DFT results

Crystal, Case, Theory, Remark, Result
bare W(110) substrate, "ordered monolayer of the sulfonic acid C8H18O3S (R-SO3H → RSO3* + ½ H2, R = octyl)", r2SCAN+rVV10 on rev-vdW-DF2 geometries, "not checked against measurements; a small difference, which magnifies errors", differential reaction energy per molecule from 3.54 to 4.04 molecules/nm² (negative = favorable) -4.0 eV; differential reaction energy per molecule from 4.04 to 4.72 molecules/nm² (negative = favorable) -4.0 eV
clean C54-TiSi2(001), "reaction [C5H4N]* + Hf(NMe2)4 → NMe2* + [C5H4N]Hf(NMe2)3* (Hf(NMe2)4 = tetrakis(dimethylamido)hafnium) at a full inhibitor layer of pyridine (bound by pyridine → C5H4N* + H*; 3.8 per nm²), 1.57 nm² slab cell, gas phase at 10 Pa", transition-state theory on optB88-vdW//r2SCAN+rVV10, "not checked against measurements; from a constrained structure, not a true saddle; the slab has a lower form; with estimated vibrations", "log k (base 10, k in s⁻¹) for the surface reaction from the adsorbed state at 250 °C -25.7"